Simulation summary

formula  space group  system  functional  remark  result
amorphous In-Ga-Zn oxide (In:Ga:Zn = 2:3:1)  -  Ga atom (neighbours O at 1.81, 1.84, 1.84 and 1.94 Å; nearest metal Ga at 2.71 Å; 2.72 Å from the defect) at an O vacancy (charge +2; the missing O was bonded to 2 Ga and 1 Zn; nearest metals Zn at 2.2 Å, In at 2.5 Å, Ga at 2.7 Å, Ga at 3.0 Å and Zn at 3.2 Å)  r²SCAN ΔSCF  not checked against measurements; a learned potential made the glass; without the cell's charged background, about 0.2 eV higher per unit of positive charge  core-level Ga 2p binding-energy shift (relative to its element's mean in the defect-free film) 0.46 eV
amorphous Ga-Zn oxide (Ga:Zn = 2:1)  -  Ga atom (neighbours O at 1.86, 1.87, 1.89 and 2.18 Å; H at 1.72 Å; nearest metal Ga at 2.87 Å; 1.72 Å from the defect) at an O vacancy holding one H (charge -1; as H on metal; the missing O was bonded to 2 Ga and 1 Zn; nearest metals Ga at 1.8 Å, Ga at 1.9 Å, Ga at 3.1 Å, Ga at 3.1 Å and Zn at 3.3 Å)  HSE06 ΔSCF on r²SCAN geometries  not checked against measurements; a learned potential made the glass; metals trap two of the electrons; without the cell's charged background, about 0.2 eV higher per unit of positive charge  core-level Ga 2p binding-energy shift (relative to its element's mean in the defect-free film) 0.51 eV
amorphous gallium zinc oxide with an atomic Ga:Zn ratio of 5:1  -  Ga atom (neighbours O at 1.83, 1.83 and 1.88 Å; H at 1.62 and 2.17 Å; nearest metal Ga at 3.05 Å; 1.62 Å from the defect) at an O vacancy holding two H (charge 0; as two H on metals; the missing O was bonded to 3 Ga; nearest metals Ga at 1.7 Å, Ga at 1.9 Å, Ga at 2.3 Å, Ga at 3.3 Å and Ga at 3.4 Å)  LAK ΔSCF on r²SCAN geometries  not checked against measurements; a learned potential made the glass  core-level Ga 2p binding-energy shift (relative to its element's mean in the defect-free film) 0.21 eV
monoclinic ZrO2  P21/c  Ga on Zr's site next to a vacancy of O, charge -3, on the O site with 3 Zr at 2.05 to 2.16 Å, atom: Ga with 2 O at 1.89 to 2.46 Å and 1 Zr at 2.75 Å, part of the defect  PBEsol ΔSCF on r²SCAN geometries  such values missed their lab check, which had only other elements  core-level Ga 2p binding-energy shift (relative to Ga on Zr's site at charge -1) -1.20 eV